{"formula": "Ag2O3", "sg": "Fdd2", "case": "temperature: 300", "xc": "Boltzmann equation in the hybrid HSE06", "average κ_L at 300 K (HSE06, BTE) [W/mK]": 30.24, "LTC in the most thermally resistive direction at 300 K from the phonon Boltzmann equation at the HSE06 level [W/mK]": 16.53, "ratio of maximum to minimum directional lattice thermal conductivity at 300 K from the Boltzmann transport equation with HSE06": 2.58, "mean frequency-normalised phonon linewidth at 300 K from HSE06 Boltzmann transport [%]": 0.47, "relative coherence contribution to the lattice thermal conductivity at 300 K (BTE, HSE06) [%]": 1.47}
{"formula": "Hg4BeSe5", "sg": "I-4, No. 82", "case": "temperature: 300", "xc": "Boltzmann equation in the hybrid HSE06", "average κ_L at 300 K (HSE06, BTE) [W/mK]": 1.05, "LTC in the most thermally resistive direction at 300 K from the phonon Boltzmann equation at the HSE06 level [W/mK]": 0.97, "ratio of maximum to minimum directional lattice thermal conductivity at 300 K from the Boltzmann transport equation with HSE06": 1.12, "mean frequency-normalised phonon linewidth at 300 K from HSE06 Boltzmann transport [%]": 6.25, "relative coherence contribution to the lattice thermal conductivity at 300 K (BTE, HSE06) [%]": 10.66}